First-principles data

At the DFT-HSE06 level, monoclinic Mo5WIr4Ni2 in No. 8 shows a density of states within about 0.4 eV of the Fermi energy of 0.632 states/eV per atom.

According to DFT-HSE06, a Hf dopant on a Ti site (Hf_Ti) in rhombohedral TiTa2Nb3C3 in No. 146 (1 in 4) has a density of states within about 0.4 eV of the Fermi energy of 0.387 states/eV per atom.

According to DFT-HSE06, a Zr dopant on a U site (Zr_U) in orthorhombic UWB4 in No. 65 (1 in 4) has a density of states within about 0.4 eV of the Fermi energy of 0.264 states/eV per atom, a spin polarisation near the Fermi level of 0.41 % and a maximum local spin moment of 1.549 μB.

At the DFT-r2SCAN level, a neutral In antisite on the Y site (In_Y) in trigonal YAuIn in No. 157 (27-atom cell) shows a density of states within about 0.4 eV of the Fermi energy of 0.399 states/eV per atom.

At the r2SCAN+SOC level, an In dopant on a Ge site (In_Ge) (site 2 of 2) in orthorhombic Zn3Ga2Ge3N8 in No. 35 (1 in 6) shows a density of states within about 0.4 eV of the Fermi energy of 0.131 states/eV per atom.

According to DFT-PBEsol, monoclinic BaSr2Pd2Cd2 in No. 15 (remark: doubtful: it relaxed to a cell whose proportions differ from the given one's by over 8%) has a density of states within about 0.4 eV of the Fermi energy of 0.497 states/eV per atom and an energy relative to the composition-weighted average of Ba3Pd2Cd2 and Sr3Pd2Cd2 in their Immm forms of 2.856 meV atom⁻¹.

According to DFT-PBEsol, an Au dopant on a Pt site (Au_Pt) (4-fold site) in orthorhombic Ca2TaPt3Si4 in No. 21 (1 in 9) has a density of states within about 0.4 eV of the Fermi energy of 0.415 states/eV per atom.

According to optB88-vdW, a Sn dopant on a Nb site (Sn_Nb) in hexagonal Nb3S4 in No. 176 (1 in 12) has a density of states within about 0.4 eV of the Fermi energy of 0.404 states/eV per atom.

At the r2SCAN+rVV10 level, a neutral Mo vacancy (V_Mo) (site 3 of 3) in orthorhombic W4Mo3CrC8 in No. 38 (32-atom cell) shows a density of states within about 0.4 eV of the Fermi energy of 0.287 states/eV per atom.

At the DFT-r2SCAN level, a B dopant on a C site (B_C) (6-fold site) in orthorhombic UCrC2 in No. 62 (1 in 16) shows a density of states within about 0.4 eV of the Fermi energy of 0.940 states/eV per atom.

At the vdW-DF3-opt2 level, orthorhombic Au12AgIn3 in No. 38 shows a density of states within about 0.4 eV of the Fermi energy of 0.305 states/eV per atom.

According to DFT-PBEsol, tetragonal BaIrRhB2 in No. 119 has a density of states within about 0.4 eV of the Fermi energy of 0.272 states/eV per atom.